Computed values

At the r²SCAN+rVV10//rev-vdW-DF2 level, the reaction Ti(CH3C(CH2)CH3)(N(CH3)2)2Cl* → Ti(N(CH3)2)2Cl* + CH3C(CH2)CH3* on Al-terminated Al3Ti(110) (remark: this method puts whole depositions too far uphill) shows a reaction energy relative to isolated adsorbed species, without coadsorbate interactions of -0.38 eV.

At the rev-vdW-DF2 level, the elementary step MoO₂I₂* → MoOI₂* + O* on Si-terminated MoSi₂(101̄1) (hexagonal phase) (remark: this method puts whole depositions too far uphill) shows a reaction energy relative to isolated adsorbed species, without coadsorbate interactions of -0.58 eV.

According to ωB97M-V//r²SCAN+rVV10, the reaction O-H* + Si2Cl6 → O-SiCl3* + SiHCl3 on methylated amorphous SiO₂ with 2.8 Si-CH₃/nm² and 1.4 OH/nm² (model of SiOCH) (1.45 nm² cell) (remark: not checked against measurements; one patch of a glass that a learned potential made; the slab may have a lower form) has an energy change of reaction from isolated reactants to adsorbed products of -2.17 eV, an E(separated products) − E(separated reactants) of -1.56 eV and an energy of desorption of the volatile product of 0.61 eV.

At the rev-vdW-DF2 on r²SCAN+rVV10 geometries level, the reaction Si-CH3 + NH3 → Si-NH2 + CH4 of one molecule with one Si-CH3 bond in porous low-k organosilicate glass (SiCOH) with two methyl groups per three Si atoms (simulated as Si₂₇C₁₈O₄₅H₅₄) (at one 1.84 Å bond picked as typical, with the attacked Si bonded to 3 O and 1 C, and the leaving C to 3 H and 1 Si at angles of 109°, 111° and 112° to the bond) (remark: the same calculation in r2SCAN+rVV10 missed its lab check on reaction energies; the glass is a bond-switching model) shows an E_products − E_reactants (free molecule and empty glass as reactants, byproduct removed to the gas phase) of -0.60 eV.

At the optB88-vdW//r²SCAN+rVV10 level, the reaction Si(nPr)Cl3 → Si(nPr)Cl2* + Cl* (Si(nPr)Cl3 = trichloro(propyl)silane) on clean TiN(100) (1.16 nm² cell) (remark: not checked against measurements) shows an energy change of reaction from isolated reactants to adsorbed products of -1.99 eV.

According to rev-vdW-DF2, cleavage of bromine from surface-bound Al(C₂H₅)Br, with Al(C₂H₅) and Br both staying adsorbed, on Al₃Ta(110) terminated by aluminum (remark: this method puts whole depositions too far uphill) has a reaction energy relative to isolated adsorbed species, without coadsorbate interactions of 0.40 eV.

At the rev-vdW-DF2 level, the reaction CCC(CH3)CO* → CCC(CH2)CO* + H* on Ru(10-15) (remark: not checked against measurements) shows a reaction energy relative to isolated adsorbed species, without coadsorbate interactions of -0.03 eV.

According to rev-vdW-DF2, the surface reaction CH₂CHCHO* + O* ⟶ CHCHCHO* + OH* on the Cu(111) slab (remark: not checked against measurements) has a reaction energy relative to isolated adsorbed species, without coadsorbate interactions of -0.01 eV.

According to r²SCAN+rVV10//rev-vdW-DF2, the elementary step CH₂CHCH₂* + * → CH₂CHCH* + H* on Rh(211) (remark: not checked against measurements; the slab's lower magnetic state isn't used) has a reaction energy relative to isolated adsorbed species, without coadsorbate interactions of 0.17 eV.

According to rev-vdW-DF2, the reaction Cu(CF3C(O)CC(CF3)O)(hfac)* → Cu(hfac)* + CF3C(O)CC(CF3)O* on Al-terminated θ-CuAl2(001) (hfac: hexafluoroacetylacetonate) (remark: this method puts whole depositions too far uphill) has a reaction energy relative to isolated adsorbed species, without coadsorbate interactions of -0.98 eV.

According to r²SCAN+rVV10, the reaction Si-C + H2 → Si-H + H-C of one molecule with one Si-C bond in CH₂-bridged OSG (SiCOH) with CH₂ at 25% of the bridging sites (modeled as Si₃₂C₁₆O₄₈H₃₂) (lowest found in a search over such bonds) (remark: this method missed its lab check on reaction energies; the glass is a bond-switching model) has an overall reaction energy from the free gas molecule and guest-free glass to the product (negative if downhill) of -0.14 eV.

At the r²SCAN+rVV10//rev-vdW-DF2 level, the elementary step CH₂CHCH₂* + * → CH₂CHCH* + H* on Mo(110) (remark: not checked against measurements) shows a reaction energy relative to isolated adsorbed species, without coadsorbate interactions of -0.41 eV.

At the optB88-vdW//rev-vdW-DF2 level, dissociation of adsorbed CH₃CH₂CH into adsorbed CH₃CH₂C and an adsorbed H atom on Ni-terminated δ-Ni₂Si(100) (axes b < a < c) (remark: not checked against measurements) shows a reaction energy relative to isolated adsorbed species, without coadsorbate interactions of 0.41 eV.

At the rev-vdW-DF2//r²SCAN+rVV10 level, the etch step (*Ge)2GeCl2 + HCl(g) → (*Ge)GeCl3 + *GeH (HCl breaking the Ge-Ge back bond; once the site has reacted with 1 HCl) on Ge(111) with one Cl on each top Ge atom (1.25 nm² cell) (remark: not checked against measurements; includes the strain of a crowded layer; other bonds change too; the product isn't quite the equation's) shows a reaction energy relative to the separated reactants of -0.25 eV.

At the rev-vdW-DF2//r²SCAN+rVV10 level, the reaction [C2H5O]* + MoCl5 → Cl* + [C2H5O]MoCl4 at a full inhibitor layer of ethanol (bound by EtOH + OH* → C2H5O* + H2O; 5.9 per nm²), less one molecule per cell, on amorphous HfO2 with 6.7 OH per nm² (1.19 nm² cell) (remark: not checked against measurements; in the adsorbed product the ligand only bridges to the surface; one patch of a glass that a learned potential made) shows an energy change of reaction from isolated reactants to adsorbed products of -1.78 eV.

According to optB88-vdW//rev-vdW-DF2, decomposition of adsorbed CCHCHCC to adsorbed CHCC and adsorbed CHC on Al/Co-terminated CoAl(110) (remark: not checked against measurements) has a reaction energy relative to isolated adsorbed species, without coadsorbate interactions of 1.03 eV.

According to HSE06-D3(BJ)//r²SCAN+rVV10, the reaction N-H* + Mo(MeCp)(CO)2(NO) → N-Mo(CO)2(NO)* + MeCpH (Mo(MeCp)(CO)2(NO) = dicarbonyl(methylcyclopentadienyl)(nitrosyl)molybdenum) at a full inhibitor layer of acetylacetone (enol) (bound by Hacac + NH2* → C5H7O2* + NH3; 3.4 per nm²), less one molecule per cell, on amorphous Si3N4 with 4.3 NH2 and 4.3 NH per nm² (1.16 nm² cell) (remark: not checked against measurements; its edge-sharing tetrahedra may be unusually reactive; one patch of a glass that a learned potential made; the slab has a lower form) has an energy change of reaction from isolated reactants to adsorbed products of 1.24 eV.

At the HSE06-D3(BJ)//r²SCAN+rVV10 level, the etch step *Zr + *OH + HF(g) → *Zr-F + H2O(g) (HF turning OH into H2O) on hydroxylated m-ZrO₂(001) (7.5 bridging OH nm⁻²) (1.07 nm² cell) (remark: not checked against measurements; other bonds change too) shows a lowest reaction energy found among the sites, separated reactants to separated products of -0.42 eV.

According to r²SCAN+rVV10, the reaction SiH2* → Si* + H2(g) (elimination from an adsorbed fragment; the group's H leaves with one of its own H atoms) bridging the two atoms of one dimer (Si and Si) on otherwise H-passivated Si(001)-2×1 surface (2.36 nm² cell) (remark: not checked against measurements) has a ΔE_rxn (separated products) of 1.75 eV, a reaction energy to the adsorbed products, before desorption of 1.72 eV and an energy required to desorb the gaseous product of 0.03 eV.

According to rev-vdW-DF2//r²SCAN+rVV10, the reaction O-H* + ZnEt2 → O-ZnEt* + C2H6 (ZnEt2 = diethylzinc) on amorphous Al2O3 with 7.2 OH per nm² (1.11 nm² cell) (remark: not checked against measurements; one patch of a glass that a learned potential made; the slab has a lower form) has an energy change of reaction from isolated reactants to adsorbed products of -1.99 eV, an E(separated products) − E(separated reactants) of -1.79 eV and an energy of desorption of the volatile product of 0.20 eV.

At the rev-vdW-DF2//r²SCAN+rVV10 level, the reaction Ru(tmm)(CO)3 → Ru(tmm)(CO)2* + CO* (Ru(tmm)(CO)3 = tricarbonyl(trimethylenemethane)ruthenium) at a full inhibitor layer of acetylacetone (enol) (bound by Hacac → C5H7O2* + H*; 2.6 per nm²) on clean TiSi₂(001) with the C54 structure (1.57 nm² cell) (remark: not checked against measurements; other bonds change too; the inhibitors move aside, over an unknown barrier; the slab has a lower form) shows an energy change of reaction from isolated reactants to adsorbed products of 1.59 eV.

According to r²SCAN+rVV10//rev-vdW-DF2, the reaction Ni(tmeda)Cl2* + SiCl3* → Ni(tmeda)Cl* + SiCl4* on Si-terminated NiSi2(111) (tmeda: tetramethylethylenediamine) (remark: this method puts whole depositions too far uphill) has a reaction energy relative to isolated adsorbed species, without coadsorbate interactions of -0.43 eV.

According to optB88-vdW//rev-vdW-DF2, dissociation of adsorbed N₂ into 2 adsorbed N atoms on Al/Sc-terminated Al₃Sc(111) (remark: not checked against measurements) has a reaction energy relative to isolated adsorbed species, without coadsorbate interactions of -1.61 eV.

According to rev-vdW-DF2, the decomposition of chemisorbed or physisorbed SiCl₃I to surface-bound SiCl₃ and I on Co/Si-terminated CoSi(100) (remark: not checked against measurements) has a reaction energy relative to isolated adsorbed species, without coadsorbate interactions of -1.40 eV.